compound  space group  system  method  remark  log10 of the solubility in I atoms per host atom (100 °C)  log10 of the solubility in I atoms per host atom (400 °C)  log10 of the solubility in I atoms per host atom (800 °C)
Pt  Fm-3m  I trapped at a vacancy, vacancies in equilibrium, under 1 bar each of HI and H2, if no compound forms  PBEsol on rescaled r²SCAN geometries  not checked against measurements; run without spin, though r2SCAN would give the crystal moments  -33.1  -20.2  -14.2
Ni  Fm-3m  I_i defect, ferromagnetic, I takes a site of Ni and pushes that atom out, under 1 bar of I2, if no compound forms  r²SCAN on rescaled RPBE geometries  not checked against measurements; the lowest interstitial has a host atom off its site, which may take a high barrier to reach; in the undisturbed crystal it would dissolve less, bind to vacancies more strongly and perhaps move faster; the small cell strains the interstitial, raising its energy; this functional tends to overestimate metals' moments  -108.4  -61.5  -39.7